DFT results

[MACE-MPA-0+D3(BJ) (machine-learned potential)] Lu1 O8 Ta2 Y1 (P2, #3): lowest optical phonon at the zone centre (negative if imaginary) = 94.43 cm⁻¹
[GGA-PBEsol] Ni1 Ru1 Sc1 Zn1 (Pmmm, #47) (remark: without LO-TO splitting): top optical phonon = 283 cm-1
[SCAN+rVV10] As1 Au1 Te4 (C2/m, #12): volume = 25.8 Å³/atom
[r²SCAN] chalcopyrite copper aluminum disulfide (I-42d, #122), -1.5% (110) biaxial strain: lowest optical phonon at the zone centre (negative if imaginary) = 79.59 cm⁻¹
[GGA-PBEsol] N2 Nb1 Ta1 (Pmm2, #25) (remark: doubtful: two programs disagree under PBEsol): energy of formation = -1.30 eV/atom
[PBEsol+SOC] Cd4 S1 Te5 Zn2 (P3m1, #156) (remark: doubtful: it includes the strain energy of another functional's geometry): energy of formation = -0.36 eV/atom
[GGA-PBEsol] TiV3Ru4 (P4/mmm): density = 9.406 g/cm³, mean distance to the nearest neighbour = 2.587 Å, lattice constant a = 4.225 Å, lattice constant c = 5.983 Å, mean distance from the Ti site to its 8 nearest neighbours = 2.591 Å
[BLYP] B1 Mg1 N2 Na1 (I-4m2, #119): volume = 15.7 Å³/atom